Computed values

formula; system; method; remark; result
W on Si's site near the interface of SiO2 on Si3N4; 1.2 Å into the amorphous SiO2 from interface 2, at a site bonded to 1 N + 3 O, Fermi level at the VBM of amorphous Si3N4, against bcc W and Si; HSE06; "one site in one model; includes a wider rearrangement of the stack; a hybrid's energy for a metal is a doubtful reference; not checked against measurements"; formation energy of the defect with charge q = -1 8.00 eV
one Re atom on free-standing graphene with a 555-777 divacancy; where it lands; r²SCAN+rVV10; -; "net atomic charge of Re from Bader analysis 1.19 e; Hirshfeld magnetic moment of Re 1.13 Bohr magnetons; total spin magnetic moment 1 Bohr magnetons; closest Re–C distance 1.94 Å"